monoclinic Pt<sub>3</sub>Zn<sub>3</sub>Sn<sub>2</sub> (Pm, #6), +1.2% [010]/[100] shear strain / PET-OMat-S (machine-learned potential) / energy relative to the unstrained cell: 0.413 meV/atom / shear stress: 0.586 GPa
trigonal Al<sub>4</sub>Se<sub>3</sub>S (P3m1, #156), biaxial ε<sub>∥</sub> = -1.5%, (0001) plane / DFT (LDA) / energy relative to the unstrained cell: 4.212 meV/atom / mean in-plane stress, positive in tension: -1.944 GPa
SnSi3Ge4 (R3m), -3.6% biaxial strain in the (10-10) plane / SevenNet-0 (machine-learned potential) / energy relative to the unstrained cell: 18.14 meV/atom / mean in-plane stress, positive in tension: -3.431 GPa
rhombohedral CoNiSi<sub>4</sub> (R-3m, #166), uniaxial [11-20] strain of -1% / MACE-MPA-0 (machine-learned potential) / energy relative to the unstrained cell: 0.752 meV/atom / uniaxial stress, positive in tension: -1.811 GPa
Tl3NbSe4 (I-43m), -2% biaxial strain in the (110) plane / SevenNet-0 (machine-learned potential) / energy relative to the unstrained cell: 0.591 meV/atom / mean in-plane stress, positive in tension: -0.176 GPa
hcp Au (P6<sub>3</sub>/mmc, #194), biaxial ε<sub>∥</sub> = -0.5%, (11-20) plane / DFT (PBE) / energy relative to the unstrained cell: -0.409 meV/atom / mean in-plane stress, positive in tension: 0.114 GPa
fcc Sn, under uniaxial strain of +2.4% in the [111] direction, other dimensions fixed / DFT (PBEsol) (remark: doubtful) / energy relative to the unstrained cell: 1.250 meV/atom
monoclinic BiSb<sub>3</sub>SeTe<sub>5</sub> (Cm, #8), biaxial ε<sub>∥</sub> = -2.4%, (100) plane / MACE-MPA-0+D3(BJ) (machine-learned potential) / energy relative to the unstrained cell: 6.677 meV/atom / mean in-plane stress, positive in tension: -1.457 GPa
Ga2PAs (P3m1), -3% biaxial strain in the (0001) plane / GFN1-xTB (tight binding) / energy relative to the unstrained cell: 20.09 meV/atom / mean in-plane stress, positive in tension: -4.858 GPa
rhombohedral Cd<sub>2</sub>SeTe (R3m, #160), under biaxial strain of +3% in the (0001) plane, other dimensions fixed / PET-OMat-S (machine-learned potential) / energy relative to the unstrained cell: 15.55 meV/atom / mean in-plane stress, positive in tension: 2.352 GPa
MoFeNi2 (Pmmm), +2% biaxial strain in the (001) plane / MACE-MPA-0 (machine-learned potential) / energy relative to the unstrained cell: 10.95 meV/atom / mean in-plane stress, positive in tension: 7.039 GPa
monoclinic Ni<sub>2</sub>Cu<sub>3</sub> (C2/m, #12), uniaxial [100] strain of -1% / DFT (PBEsol) / energy relative to the unstrained cell: 0.949 meV/atom / uniaxial stress, positive in tension: -2.707 GPa
tetragonal Sn<sub>2</sub>NbTiO<sub>6</sub> (I4mm, #107), biaxial ε<sub>∥</sub> = +1.5%, (001) plane / PET-MAD-S 1.6 (machine-learned potential) / energy relative to the unstrained cell: 1.428 meV/atom / mean in-plane stress, positive in tension: 1.174 GPa
rock-salt PbTe (Fm-3m), -1% biaxial strain in the (001) plane / DFT (LDA) / energy relative to the unstrained cell: 2.992 meV/atom / mean in-plane stress, positive in tension: -1.531 GPa
orthorhombic Ge<sub>3</sub>Si<sub>7</sub> (Imm2, #44), under biaxial strain of +1.6% in the (001) plane, other dimensions fixed / Tersoff (force field) / energy relative to the unstrained cell: 6.648 meV/atom / mean in-plane stress, positive in tension: 3.101 GPa
orthorhombic Ta<sub>2</sub>O<sub>5</sub> (Cmmm, #65), biaxial ε<sub>∥</sub> = -1.2%, (010) plane / PET-MAD-S 1.6 (machine-learned potential) / energy relative to the unstrained cell: 6.250 meV/atom / mean in-plane stress, positive in tension: -6.260 GPa
alpha-quartz SiO<sub>2</sub>, biaxial ε<sub>∥</sub> = -2%, (0001) plane / DFT (PBEsol) / energy relative to the unstrained cell: 3.349 meV/atom / mean in-plane stress, positive in tension: -1.691 GPa
hexagonal HfZrWC (P-6m2, #187), under uniaxial strain of -3% in the [0001] direction, other dimensions fixed / PET-OMat-S (machine-learned potential) / energy relative to the unstrained cell: 13.18 meV/atom / uniaxial stress, positive in tension: -8.790 GPa
monoclinic RuNi<sub>3</sub>Ge<sub>2</sub>Si<sub>2</sub> (Pm, #6), biaxial ε<sub>∥</sub> = -2%, (001) plane / MACE-MPA-0 (machine-learned potential) / energy relative to the unstrained cell: 7.756 meV/atom / mean in-plane stress, positive in tension: -4.791 GPa
orthorhombic MgZn<sub>2</sub>O<sub>3</sub> (Imm2, #44), biaxial ε<sub>∥</sub> = +1%, (001) plane / SevenNet-l3i5 (machine-learned potential) / energy relative to the unstrained cell: 0.716 meV/atom / mean in-plane stress, positive in tension: 0.919 GPa
MgZnO2 (P-4m2), +1.8% shear strain between [100] and [001] / AM05 / energy relative to the unstrained cell: 0.842 meV/atom / shear stress: 1.264 GPa
rhombohedral Co<sub>3</sub>Sn<sub>2</sub> (R-3m, #166), biaxial ε<sub>∥</sub> = +4.5%, (0001) plane / SevenNet-0 (machine-learned potential) / energy relative to the unstrained cell: 29.92 meV/atom / mean in-plane stress, positive in tension: 6.230 GPa
cubic Ba<sub>2</sub>SnTiO<sub>6</sub> (Fm-3m, #225), uniaxial [001] strain of +2% / MACE-MPA-0 (machine-learned potential) / energy relative to the unstrained cell: 3.342 meV/atom / uniaxial stress, positive in tension: 3.784 GPa
trigonal Ga<sub>4</sub>Al<sub>2</sub>N<sub>3</sub>P<sub>3</sub> (P3m1, #156), biaxial ε<sub>∥</sub> = -1%, (0001) plane / CHGNet 0.3.0 (machine-learned potential) / energy relative to the unstrained cell: 1.501 meV/atom / mean in-plane stress, positive in tension: -1.490 GPa
ZrTiTe<sub>4</sub>, freestanding sheet, biaxially strained in plane by +1.2% / DFT (PBEsol) / energy relative to the unstrained cell: 2.418 meV/atom / mean in-plane stress, positive in tension: 0.697 N/m
trigonal Ba<sub>2</sub>TiVS<sub>6</sub> (P-3m1, #164), uniaxial [11-20] strain of +0.75% / DFT (PBEsol) / energy relative to the unstrained cell: 0.213 meV/atom / uniaxial stress, positive in tension: 0.533 GPa
SnSi5 (P3m1), +1% biaxial strain in the (0001) plane, other dimensions held / DFT (PBE) / energy relative to the unstrained cell: 2.604 meV/atom / mean in-plane stress, positive in tension: 1.788 GPa
hexagonal Ti<sub>4</sub>ZnSnN<sub>2</sub> (P-6m2, #187), biaxial ε<sub>∥</sub> = -0.5%, (0001) plane / PET-OMAD-S (machine-learned potential) / energy relative to the unstrained cell: 0.585 meV/atom / mean in-plane stress, positive in tension: -1.462 GPa
hexagonal SiC (P-6m2, #187), biaxial ε<sub>∥</sub> = +1.2%, (0001) plane / GFN1-xTB (tight binding) / energy relative to the unstrained cell: 8.438 meV/atom / mean in-plane stress, positive in tension: 6.854 GPa
trigonal Ga<sub>8</sub>TeSe<sub>7</sub> (P3m1, #156), uniaxial [11-20] strain of +1% / PET-OMat-S+D3(BJ) (machine-learned potential) / energy relative to the unstrained cell: 0.580 meV/atom / uniaxial stress, positive in tension: 0.755 GPa
orthorhombic SnO (Pmn2<sub>1</sub>, #31), under uniaxial strain of +1% in the [001] direction, other dimensions fixed / PBE+D3(BJ) / energy relative to the unstrained cell: -0.060 meV/atom / uniaxial stress, positive in tension: 0.171 GPa
monoclinic In<sub>2</sub>ScAlN<sub>4</sub> (Pm, #6), biaxial ε<sub>∥</sub> = +3%, (100) plane / PET-OMAD-S (machine-learned potential) / energy relative to the unstrained cell: 20.77 meV/atom / mean in-plane stress, positive in tension: 7.736 GPa